DFT results

PBEsol predicts that a neutral iridium vacancy defect in tetragonal Zr4IrPt (P4/mcc) (supercell size: 24 atoms) (remark: doubtful: the average over energy may be far from the value at the Fermi level itself, and can even change the other way) has an average DOS within approximately ±0.4 eV of the Fermi level of 1.226 states/eV per atom. r2SCAN predicts that a manganese-on-titanium substitution (next to 8 Pt, 2 Ta and 2 Ti) in orthorhombic Ti2TaPt3 (Imma) (1 in every 12 substituted) (remark: doubtful: the cells may be in different spin or electronic states, so their differences needn't come from the stated change) has an average DOS within approximately ±0.4 eV of the Fermi level of 0.659 states/eV per atom, a degree of spin polarisation around EF of -6.04 % and a total spin moment ms of the cell of 0.525 Bohr magnetons. r2SCAN predicts that Lu substituting for Sc (site 1 of 3) in Sc5RuAu4 (P4/mmm) (10% Lu) has an average DOS within approximately ±0.4 eV of the Fermi level of 0.616 states/eV per atom. LDA predicts that a neutral arsenic-on-nitrogen antisite defect in orthorhombic In2Al2NAs3 (Amm2) (supercell size: 32 atoms) has an average DOS within approximately ±0.4 eV of the Fermi level of 0.138 states/eV per atom. r2SCAN+SOC predicts that In substituting for Al (next to 4 N) in Al5N4As (Cm) (1 in 15) has an average DOS within approximately ±0.4 eV of the Fermi level of 0.089 states/eV per atom. PBEsol gives hexagonal WMo2VS8 (P-6m2) an average DOS within approximately ±0.4 eV of the Fermi level of 0.156 states/eV per atom, a degree of spin polarisation around EF of -19.29 % and a maximum site-projected spin moment of 0.890 Bohr magnetons. PBEsol predicts that tetragonal MgScPd6 (P4/mmm) has an average DOS within approximately ±0.4 eV of the Fermi level of 0.820 states/eV per atom. LDA gives orthorhombic Ga4NPAs2 (Pmm2) (remark: doubtful: the average over energy may be far from the value at the Fermi level itself, and can even change the other way) an average DOS within approximately ±0.4 eV of the Fermi level of 0.037 states/eV per atom.